GGA-PBEsol run on TaNbCP [P-6m2] (remark: doubtful: it includes the strain energy of another functional's geometry) finished: excess enthalpy over a mechanical mixture of P-6m2 TaNbC2 and P-6m2 TaNbP2 = 355.2 meV/atom